DFT results

* CaHg2 [P6/mmm], (10-10) surface, ending in Hg over Ca: DFT (r2SCAN) surface energy 0.96 J/m²
* BaCaFe4O8 [P-31m], (0001) slab, a half layer of Ca termination above 3 O: r2SCAN+U moment within spheres of topmost atoms (Fe) 3.61 μB
* Cu2InGaO4 [P-3m1], Cu vacancy: r2SCAN with HSE06 band edges unpaired electrons (charge 0) 1, unpaired electrons (charge -1) 0.00
* Li2CeMnCl8 [P2/m]: r2SCAN+U+rVV10 formation energy -1.98 eV per atom
* 2H-AlN, pair made of Hf at the Al position and Ga at the Al position: hybrid DFT (HSE06) transition level above valence band (+1/0) 4.95 eV, transition level below conduction band (+1/0) 0.65 eV, transition level above valence band (0/-1) 5.03 eV, transition level below conduction band (0/-1) 0.56 eV
* Y2NS [R-3m], (0001) slab, a half layer of S termination above Y: DFT (r2SCAN) tensile surface stress averaged over directions 0.5 N/m
* CeCdBr6 [C2/m]: r2SCAN+rVV10 calculated layer band gap 1.20 eV
* MgMo3S4 [P-1], Mg vacancy, in the growth that favours it most: r2SCAN with HSE06 band edges (remark: further charges may be stable) formation energy with Fermi level in mid gap -0.66 eV
* Ga(SO4)F [P-1], (011) surface, ending in O over S: DFT (r2SCAN) surface energy 0.51 J/m²
* cinnabar-type HgSe [P3221], antisite Hg on the Se sublattice: r2SCAN+rVV10 with HSE06 band edges unpaired electrons (charge +2) 0.00, unpaired electrons (charge +1) 1, unpaired electrons (charge 0) 0.00
* Ti3GaC [Cmcm], (010) slab, a half layer of Ga termination above 2 Ti: DFT (r2SCAN) surface energy 2.17 J/m²
* La2(SO4)3 [C2/c], (001) slab, a half layer of O termination above O, from the bulk band edges: DFT (r2SCAN) electron affinity 2.53 eV